Computed values

MgCdZn2Se4 [I-42m], holes; r²SCAN + SOC; Seebeck coefficient S at T = 600 K and doping concentration 1e+18 cm⁻³ 635 μV K⁻¹; Seebeck coefficient S at T = 600 K and doping concentration 1e+19 cm⁻³ 438 μV K⁻¹; Seebeck coefficient S at T = 600 K and doping concentration 1e+20 cm⁻³ 249 μV K⁻¹; Seebeck coefficient S at T = 600 K and doping concentration 1e+21 cm⁻³ 104 μV K⁻¹